DFT results

[harmonic transition-state theory on optB88-vdW//rev-vdW-DF2] the reaction Cu(acac)2* → Cu(CH3C(O)CHC(CH2)O)(acac)* + H* on Al-terminated θ-CuAl2(001) precovered with 21.9 Cu per nm², 1.83 nm² cell, acac: acetylacetonate (remark: the same calculation in rev-vdW-DF2 missed its lab check on clean surfaces' barriers; the surface itself rearranges; the layer rearranges into a lower form than its reference; an adsorbed state may be short-lived; it may split as it lands; counts from the reactant's rearranged layer; the top may be too high, as its layer is in a higher form than the reactant's; the layer is metastable; may be too fast, as any rise to the separated fragments isn't counted): lg(k_fwd/s⁻¹) at 200 °C = 2.9, lg(k_fwd/s⁻¹) at 300 °C = 4.4, lg(k_fwd/s⁻¹) at 400 °C = 5.5